First-principles data

Q: What does DFT (r2SCAN) give for AuCa3N (Pm-3m, cubic)?
A: The reflectivity for light of wavelength 450 nm is 29 %, the reflectivity for light of wavelength 550 nm is 12 %, the reflectivity for light of wavelength 633 nm is 21 % and the reflectivity for light of wavelength 650 nm is 25 %.